Computed values

[GGA-PBEsol] GaAl2 (space group C2/m), (100) surface, 21.1 Å film: work function Φ = 4.1 eV
[GGA-PBE] Co2Rh (space group P-3m1), (10-10) surface, slab thickness = 4.5 Å: work function Φ = 4.7 eV